DFT results

With HSE06, we obtain for the germanium–silicon complex (Ge_Y–Si_Y) in cubic yttrium oxide (S = 1/2 center of charge +1 and roughly C1 symmetry, on one Y site coordinated by 6 O at 2.28 Å on average and another by 6 O at 2.28 Å on average) (remark: this charge is never the stable one) a net spin on all the Ge atoms of 0.50 electrons, a net spin on all the O atoms of 0.47 electrons, a net spin on all the Si atoms of 0.00 electrons and a net spin on all the Y atoms of 0.03 electrons.

Calculations on Hg on Ge's site in diamond-cubic Ge [Fd-3m] (at the measured lattice, charge 0, spin 1, about C3v symmetry) with r2SCAN on HSE06 geometries (remark: the ground state is unsure; probably depends on the cell's size; sensitive to the k-mesh) yield a net spin on all the Ge atoms of 1.83 electrons and a net spin on all the Hg atoms of 0.17 electrons.